FeMo3Al2 (space group P3m1, no. 156)
functional: LDA
remark: not the ground state; doubtful: it includes the strain energy of another functional's geometry
mixing enthalpy with respect to P-3m1 Fe2Al and P-3m1 Mo2Al: 95.89 meV atom⁻¹